Task: estimate the DFT (r2SCAN) result for B2C2HfTa2 (P-6m2).
Answer: formation energy -0.83 eV atom⁻¹

Task: estimate the vdW-DF-cx result for the thallium sulfide Tl2S (R3m).
Answer: formation energy -0.31 eV atom⁻¹
As measured, Tl2S (anti-CdI2 type) has a formation enthalpy of -97 kJ/mol.